Simulation summary

Formula  Space group  Functional  Calculated electronic band gap [eV]
Ag₂PbZnS₄  I4̄, tetragonal  DFT-HSE06  0.65